{"formula": "cobalt nickel silicide (CoNi₃Si₈)", "sg": "Pm3̄m, #221", "xc": "r2SCAN", "formation energy [eV/atom]": -0.40}
{"formula": "gold chromium sulfide (AuCrS₂)", "sg": "R3̄m, #166", "xc": "PET-OMat-S (machine-learned potential)", "formation energy [eV/atom]": -0.53}
{"formula": "Mg₂YCAs", "sg": "P4mm, #99", "xc": "PET-OMAD-S (machine-learned potential)", "formation energy [eV/atom]": -0.48}
{"formula": "barium cadmium fluoride (BaCdF₄)", "sg": "R3̄m, #166", "xc": "SevenNet-0 (machine-learned potential)", "formation energy [eV/atom]": -2.96}